DFT results

We ran r²SCAN on a Zn atom (bonded to 4 O at 1.91 to 2.01 Å) (the higher in coupling of 2 such) in amorphous phase of InGaZnO₄ (3 K/ps quench) (defect-free, quenched sample 8) (remark: such values missed their lab check; a learned potential made the glass) and found that its ⁶⁷Zn quadrupolar coupling constant C_Q is 16.9 MHz and its η (EFG) is 0.84.